* Ru(0001) surface with a 1/4 ML p(2×2) oxygen adlayer in hcp hollow sites, surface Ru atom (bonded to O and 9 Ru, and to Zn of the adsorbate; 1.1 Å below the adsorbate-free surface's top heavy atom; one of 3 alike) beside reacted ZnMe2 (split into CH3Zn (on Ru) and CH3 (on Ru)), coverage 0.99 × 10¹⁴ cm⁻²: PBEsol ΔSCF on r2SCAN+rVV10 geometries (remark: its lab check passed, but had no case like this; other products may be lower) Ru 3d5/2 BE (vs. E_F, one-point calibration to experiment) 280.00 eV, Ru 3d5/2 core-level shift with respect to the substrate line 0.00 eV